Calculated properties

| formula | space group | functional | deformation potential constant E1 for electrons [eV] |
|---|---|---|---|
| potassium platinum selenide KPt2Se3 | R-3m | strained cells' levels (r2SCAN, without spin-orbit coupling) | 1.1 |
| AgMg2AlSe4 | I-42m | strained cells' levels (r2SCAN, without spin-orbit coupling) | 3.9 |
| magnesium zinc selenide MgZn4Se5 | P3m1 | strained cells' levels (r2SCAN, without spin-orbit coupling) | 5.7 |
| Ga4Se3S | P63mc | strained cells' levels (r2SCAN, without spin-orbit coupling) | 3.6 |